{"compound": "BeSiN2", "space_group": "Pbam", "method": "r2SCAN", "bulk modulus [GPa]": 239}
{"compound": "CoAlO3", "space_group": "R-3", "method": "r2SCAN+U", "bulk modulus [GPa]": 263}
{"compound": "MnIrP", "space_group": "Pnma", "method": "r2SCAN", "bulk modulus [GPa]": 166}
{"compound": "CsLaSi2Te2O12", "space_group": "P-3", "method": "PBEsol", "bulk modulus [GPa]": 85}
{"compound": "As3S4Cl", "space_group": "Pmn2_1", "method": "r2SCAN", "bulk modulus [GPa]": 10}
{"compound": "V2Tc", "space_group": "I4/mmm", "method": "r2SCAN", "bulk modulus [GPa]": 246}
{"compound": "NiCoRh4O8", "space_group": "F-43m", "method": "r2SCAN", "bulk modulus [GPa]": 202}
{"compound": "LiMg3IrPtGa2", "space_group": "P-4m2", "method": "r2SCAN+rVV10", "bulk modulus [GPa]": 113}